DFT results

Crystal & Symmetry & Method & Result \\
\hline
LiScHfS4 & Imma, orthorhombic & r²SCAN & a-axis hole mass mh,a 0.83 m_e; c-axis hole effective mass 0.99 m_e; hole eff. mass (b direction) 1.1 m_e \\
KLiPuCl6 & P-31c & r²SCAN+rVV10 & hole eff. mass (ab plane) 15 m_e \\
YOBr & R-3m, rhombohedral & r²SCAN+rVV10 & hole eff. mass (ab plane) 1.6 m_e; c-axis hole effective mass 6.8 m_e \\
ZnMn3O6 & P2_1/c, monoclinic & r²SCAN+U & mh at 13° to the (100) plane normal 3.4 m_e; hole effective mass at 13° from the c axis 7.0 m_e; hole eff. mass (b direction) 8.9 m_e \\
Na3AgS2 & Ibam & r²SCAN & hole eff. mass (b direction) 1.4 m_e; a-axis hole mass mh,a 1.5 m_e; c-axis hole effective mass 1.9 m_e \\
SrCaCdO2Cl2 & Cm, monoclinic & r²SCAN & a-axis hole mass mh,a 2.1 m_e; hole eff. mass (b direction) 5.4 m_e; hole effective mass perpendicular to the ab plane 5.6 m_e \\
(H3O)Br·H2O & P2_1/c, monoclinic & r²SCAN+rVV10 & mh* (2° from a) 1.0 m_e; hole effective mass at 2° from the normal to the ab plane 12 m_e; hole eff. mass (b direction) 25 m_e \\
CsNa2P & Pmmn & r²SCAN+rVV10 & a-axis hole mass mh,a 0.58 m_e; hole eff. mass (b direction) 2.8 m_e; c-axis hole effective mass 7.8 m_e \\
Al2(PO4)(OH)3 & C2/m, monoclinic & r²SCAN & hole eff. mass (b direction) 2.1 m_e; mh* (8° from a) 3.9 m_e; hole effective mass at 8° from the normal to the ab plane 25 m_e \\
RbGa(NH2)4 & P4/n, tetragonal & r²SCAN+rVV10 & hole eff. mass (ab plane) 13 m_e; c-axis hole effective mass 4.0 m_e \\
V(C4O4)F·2H2O & P2_1/c, monoclinic & r²SCAN+U+rVV10 & hole effective mass mh* at 20° to the [101] axis 1.4 m_e; hole effective mass mh* at 18° to the [10−1] axis 8.8 m_e \\
C9H9ClCuN5 & P-1, triclinic & r²SCAN+rVV10 & hole mass 6° off the (010) normal 7.2 m_e \\
BaCd2CoF8 & P2/m, monoclinic & r²SCAN+U & hole effective mass at 4° from the c axis 11 m_e; hole eff. mass (b direction) 16 m_e \\
RbK2TiCl6 & P1 & r²SCAN+U+rVV10 & hole mass 16° off the (010) normal 14 m_e; hole effective mass mh* at 16° to the [10−1] axis 28 m_e \\
LuBiO3 & Pnma, orthorhombic & r²SCAN & c-axis hole effective mass 1.4 m_e; hole eff. mass (b direction) 2.1 m_e; a-axis hole mass mh,a 2.2 m_e \\
NaPbB5O9 & P2_1/c, monoclinic & r²SCAN & mh* (2° from a) 5.4 m_e; hole eff. mass (b direction) 10 m_e; hole effective mass at 2° from the normal to the ab plane 19 m_e \\